Computed values

According to DFT (r2SCAN), Hf8NiPd (P4/mmm) (+2% [110] uniaxial strain, lateral dimensions fixed) has a D(E) averaged from about 0.2 eV below to about 0.2 eV above EF of 0.902 states/eV per atom and a tension-positive uniaxial stress of 3.482 GPa. At the OFR2 level, NiAs-type aluminum arsenide (P63/mmc) (+2% [0001] uniaxial strain, lateral dimensions fixed) shows a D(E) averaged from about 0.2 eV below to about 0.2 eV above EF of 0.223 states/eV per atom, an average band velocity magnitude at EF of 5.995 10⁵ m/s, a strain energy of 2.811 meV/atom and a tension-positive uniaxial stress of 2.739 GPa.